Within HISS, Ti in an interstitial position in diamond cubic elemental silicon (net spin 3 μB at charge +1 and 2 μB at charge 0) (remark: this level is far from its measurements) is found to have a mass-weighted atomic displacement between the relaxed +1 and 0 charge states of 0.51 amu^½ Å and a largest shift in atomic position between the relaxed +1 and 0 charge states of 0.03 angstrom.

Within DFT-HSE06, Ti in an interstitial position in 4H-carborundum (P6₃mc) (net spin 0 μB at charge +4 and 1 μB at charge +3) (remark: an unsure charge correction) is found to have a mass-weighted atomic displacement between the relaxed +4 and +3 charge states of 1.17 amu^½ Å and a largest shift in atomic position between the relaxed +4 and +3 charge states of 0.12 angstrom.

Substitutional Cu on the Si site in α-quartz silicon(IV) oxide (P3₂21) (net spin 3 μB at charge 0 and 2 μB at charge -1) was studied in DD-r²SCAN, where its mass-weighted atomic displacement between the relaxed 0 and -1 charge states equals 3.00 amu^½ Å and its largest shift in atomic position between the relaxed 0 and -1 charge states equals 0.28 angstrom.

Within DFT-HSE06, O in an interstitial position in β-trisilicon tetranitride (net spin 1 μB at charge +1 and 0 μB at charge 0, in a metastable form at charge 0) is found to have a mass-weighted atomic displacement between the relaxed +1 and 0 charge states of 1.32 amu^½ Å and a largest shift in atomic position between the relaxed +1 and 0 charge states of 0.16 angstrom.

Within HISS, substitutional Si on the Hf site in monoclinic hafnium dioxide (P2₁/c) (net spin 0 μB at charge 0 and 1 μB at charge -1, in a metastable form at charge 0) is found to have a mass-weighted atomic displacement between the relaxed 0 and -1 charge states of 6.58 amu^½ Å and a largest shift in atomic position between the relaxed 0 and -1 charge states of 0.74 angstrom.

Cd on Ga's site in wurtzite GaN (P63mc) (net spin 1 μB at charge 0 and 0 μB at charge -1) was studied in DD-r²SCAN, where its mass-weighted atomic displacement between the relaxed 0 and -1 charge states equals 1.44 amu^½ Å and its largest shift in atomic position between the relaxed 0 and -1 charge states equals 0.07 angstrom.